DFT results

At the GGA-PBEsol level, Pd5CuSn2 [Pbam] shows a ρ of 11.25 g/cc, an E_compound − E_competing phases of 7 meV per atom and a N(E_F) of 0.37 per eV per atom. According to r²SCAN, GdY17Ga6O36 [P1] has a ρ of 5.55 g/cc, an E_compound − E_competing phases of 2 meV per atom and a cohesive energy of 6.67 eV per atom. According to r2SCANh, Mn11AuSe12 [C2/m] has a ρ of 5.99 g/cc and an E_compound − E_competing phases of 63 meV per atom. At the r2SCAN+rVV10 level, Cs3Ga2AlTe6 [I-4m2] shows a ρ of 5.12 g/cc, an E_compound − E_competing phases of 74 meV per atom and a cohesive energy of 3.12 eV per atom. According to B3LYP, Sr13YCu27PdO28 [P1] has a ρ of 5.27 g/cc and an E_compound − E_competing phases of 28 meV per atom. According to r2SCAN+rVV10, Bi16CrMoSb14Te48 [Cm] has a ρ of 6.99 g/cc, an E_compound − E_competing phases of 17 meV per atom and a cohesive energy of 2.82 eV per atom. At the r²SCAN level, Ca2Mg2PtAs3 [P63/mmc] shows a ρ of 5.07 g/cc, an E_compound − E_competing phases of 30 meV per atom, a cohesive energy of 3.85 eV per atom and a N(E_F) of 0.26 per eV per atom. According to r²SCAN, Y7V8O24 [P1] has a ρ of 5.38 g/cc, an E_compound − E_competing phases of 17 meV per atom and a cohesive energy of 6.69 eV per atom. At the r2SCAN+rVV10 level, Sb2TeSe5 [Cmcm] shows a ρ of 5.01 g/cc, an E_compound − E_competing phases of 125 meV per atom, a cohesive energy of 2.76 eV per atom and a N(E_F) of 0.16 per eV per atom. According to r²SCAN, TiRhAl5 [P4/mmm] has a ρ of 4.25 g/cc, an E_compound − E_competing phases of 23 meV per atom, a cohesive energy of 4.62 eV per atom and a N(E_F) of 0.36 per eV per atom. According to r²SCAN, Ge2Se3S [P2] has a ρ of 4.32 g/cc, an E_compound − E_competing phases of 26 meV per atom and a cohesive energy of 3.35 eV per atom. According to GGA-PBEsol, Ba2BiScO6 [Fm-3m] has a ρ of 7.14 g/cc and an E_compound − E_competing phases of -83 meV per atom. At the r²SCAN level, ZnB12C2 [Imma] shows a ρ of 3.36 g/cc, an E_compound − E_competing phases of 71 meV per atom and a cohesive energy of 6.09 eV per atom. At the r²SCAN level, Co2ZrGe [Fm-3m] shows a ρ of 8.51 g/cc, an E_compound − E_competing phases of 87 meV per atom, a cohesive energy of 5.18 eV per atom and a N(E_F) of 0.18 per eV per atom. According to r²SCAN, Ba4Mn2O7 [Cmce] has a ρ of 6.08 g/cc, an E_compound − E_competing phases of -33 meV per atom and a cohesive energy of 5.33 eV per atom. According to r²SCAN, CaF2-type CoSi2 has a ρ of 5.09 g/cc, a cohesive energy of 5.09 eV per atom and a N(E_F) of 0.318 per eV per atom. When CoSi2 (Fm-3m) is measured, the density is 4.9 g/cm³ (300 K) and the cohesive energy is 341.1 kcal/mol (latent heat of sublimation). According to r2SCAN+rVV10, Cu5Be2B5Te12 [I-4] has a ρ of 6.15 g/cc, an E_compound − E_competing phases of 126 meV per atom and a cohesive energy of 3.71 eV per atom. According to r²SCAN, Si34B2C35O [Pmm2] has a ρ of 3.20 g/cc, an E_compound − E_competing phases of 26 meV per atom and a cohesive energy of 6.44 eV per atom. At the r²SCAN level, NaPd2 [Fd-3m] shows a ρ of 7.37 g/cc, an E_compound − E_competing phases of -66 meV per atom, a cohesive energy of 3.27 eV per atom and a N(E_F) of 0.50 per eV per atom. At the r²SCAN level, HfNi3 [I4/mmm] shows a ρ of 11.66 g/cc, an E_compound − E_competing phases of 58 meV per atom, a cohesive energy of 5.52 eV per atom and a N(E_F) of 0.32 per eV per atom. At the r2SCAN+D4 level, Sb16Te3 [R-3m] shows a ρ of 6.51 g/cc, an E_compound − E_competing phases of 5 meV per atom and a N(E_F) of 0.05 per eV per atom. At the r2SCAN+rVV10 level, CdBe3Se4 [Pmn21] shows a ρ of 4.86 g/cc, an E_compound − E_competing phases of 38 meV per atom and a cohesive energy of 3.83 eV per atom. According to r²SCAN, AgPd7O12 [P2/m] has a ρ of 7.62 g/cc, an E_compound − E_competing phases of -2 meV per atom, a cohesive energy of 3.78 eV per atom and a N(E_F) of 0.26 per eV per atom. At the r2SCAN+rVV10 level, HgZn11Ga4S16Cl4 [P-4] shows a ρ of 4.06 g/cc, an E_compound − E_competing phases of 26 meV per atom and a cohesive energy of 3.34 eV per atom. At the r2SCAN+D4 level, Sc6AsTe7I7 [P321] shows a ρ of 4.71 g/cc and an E_compound − E_competing phases of 34 meV per atom. According to r²SCAN, Hf3Co34Ga33 [P4/m] has a ρ of 9.49 g/cc, an E_compound − E_competing phases of 38 meV per atom, a cohesive energy of 4.11 eV per atom and a N(E_F) of 0.28 per eV per atom. According to r²SCAN, Ba2BiAlO6 [P-3m1] has a ρ of 7.24 g/cc, an E_compound − E_competing phases of 32 meV per atom and a cohesive energy of 5.14 eV per atom. According to r2SCAN+rVV10, rock-salt SnSe [Fm-3m] has a ρ of 6.12 g/cc and a N(E_F) of 0.013 per eV per atom. As measured, SnSe (Pnma) has a density of 6.18 g/cm³ (theoretical (fully dense) density). At the vdW-DF3-opt2 level, Al2S3 [P321] shows a ρ of 2.45 g/cc and an E_compound − E_competing phases of 53 meV per atom. Experiment gives Al2S3 (hexagonal, P63mc) a density of 2.37 g/cm³. According to r²SCAN, xenotime YPO4 [I41/amd] has a ρ of 4.25 g/cc, an E_compound − E_competing phases of -193 meV per atom and a cohesive energy of 6.45 eV per atom. When it is measured, the density is 4.31 g/cm³. At the r²SCAN level, Yb2C [P-3m1] shows a ρ of 8.54 g/cc, an E_compound − E_competing phases of 91 meV per atom, a cohesive energy of 4.00 eV per atom and a N(E_F) of 1.62 per eV per atom. At the r²SCAN level, Ba8Ta16O31 [I4/mmm] shows a ρ of 9.93 g/cc, an E_compound − E_competing phases of 38 meV per atom, a cohesive energy of 7.07 eV per atom and a N(E_F) of 0.15 per eV per atom.